DFT-r2SCAN predicts that a neutral vacant N site in Ti13Nb3N16 (space group #221) has a change in total supercell magnetisation on introducing a vacancy of 0.00 μB.